Computed values

## BaBeTe2 [I-42d], start: HSE06
G0W0@HSE06 with spin-orbit coupling results
calculated band gap: 2.26 eV

## Al13Ga8Li8Mg2N31SiSr8 [P1, triclinic]
HSE06 hybrid DFT results
calculated band gap: 3.28 eV

## lead(II) oxide [Ibam, orthorhombic]
r²SCAN+rVV10 results
calculated band gap: 2.44 eV
experiment: PbO (phase not stated): band gap 2.76 eV

## Cs2Ge2Se5 [P-43m, cubic]
r²SCAN+rVV10 results
atomic volume: 40.2 Å^3/atom

## Ba2In4O3Sc6Y2 [I4mm, tetragonal]
r2SCAN meta-GGA results
remark: the magnetic order is undecided
net spin moment: 0.05 μB/atom

## half-Heusler HfPdSn
r2SCAN meta-GGA results
shear modulus μ: 65 GPa
tensile modulus: 167 GPa

## Co2K3N4Ta [P-1, triclinic]
GGA-PBEsol results
formation enthalpy: -0.34 eV per atom

## Na5SbSe8W [I-4m2, tetragonal]
r²SCAN+rVV10 results
K_0: 21 GPa

## MgN2Sr2 [I4/m, tetragonal]
r²SCAN+rVV10 results
calculated band gap: 0.00 eV

## nickel diphosphide [Pbca, orthorhombic]
r2SCAN meta-GGA results
shear modulus μ: 114 GPa
tensile modulus: 276 GPa

## CsNi6Si6Th2 [I4/mmm, tetragonal]
r2SCAN meta-GGA results
density: 6.76 g/cm^3
E_hull (compound itself excluded from the hull): 109 meV per atom
E_coh: 5.15 eV per atom
D(E_F): 0.56 per eV per atom

## monoclinic lutetium nickelate
r²SCAN+U results
formation enthalpy: -2.48 eV per atom

## ThSi2-type barium digermanide [I41/amd, tetragonal]
r2SCAN meta-GGA results
K_0: 44 GPa

## Bi3CsTe2Y4 [R-3m, rhombohedral]
r²SCAN+rVV10 results
shear modulus μ: 27 GPa
tensile modulus: 67 GPa

## Nb5Co [Cmmm], (131) surface, no spin
r2SCAN meta-GGA results
WF: 4.36 eV

## antiperovskite OPbSr3(110) surface
r2SCAN meta-GGA results
remark: on (110), N next to Sr, H to O
dissociative chemisorption energy of NH3 with fragments on neighbouring sites at the r²SCAN level: -0.81 eV

## Ge2PtRh [Pmn21, orthorhombic]
revTPSS results
net spin moment: 0.00 μB/atom

## Mo4O3Zr9 [P63/mmc, hexagonal]
r2SCAN meta-GGA results
density: 7.55 g/cm^3
E_hull (compound itself excluded from the hull): -3 meV per atom
E_coh: 6.32 eV per atom
D(E_F): 0.62 per eV per atom

## LiCuO2 [P21/c]
HSE06 hybrid DFT results
calculated direct band gap: 2.51 eV

## La6O6Se3Te2Zn2 [I-4m2, tetragonal]
evGW0 results
calculated band gap: 3.09 eV

## Ta3Co3GaSb2 [Imm2], (010) surface, no spin
r2SCAN meta-GGA results
specific surface energy: 1.41 J m⁻²

## GaHoO3 [Ia-3, cubic]
HSE06 hybrid DFT results
remark: 4f levels left out
calculated band gap: 5.14 eV

## Ti2GaAl4Ge [C2/m]
r2SCAN meta-GGA results
formation enthalpy: -0.43 eV per atom

## BeCdSe2 [Pna21, orthorhombic], neutral missing cadmium atom
r2SCAN meta-GGA results
vacancy-induced change in total magnetic moment: 0.00 μB